Within r²SCAN+rVV10, the reaction Ru(EtCp)2 → C14H17Ru* + H* (by C-H scission; Ru(EtCp)2 = bis(ethylcyclopentadienyl)ruthenium) at a full inhibitor layer of 2,2,6,6-tetramethyl-3,5-heptanedione (enol) (bound by Hthd → C11H19O2* + ½ H2; 1.9 per nm²), less one molecule per cell, on bare Ru(0001) (1.57 nm² cell) (remark: not checked against measurements; the inhibitors move aside, over an unknown barrier) is found to have an E_TS relative to the separated reactants of -0.44 eV, an activation barrier from the adsorbed state of 0.81 eV, a transition-state energy difference between the inhibited and uninhibited surfaces (inhibited − uninhibited, each at its best site) of 1.85 eV and a final-state energy with products adsorbed, relative to reactants at infinite separation of -1.21 eV.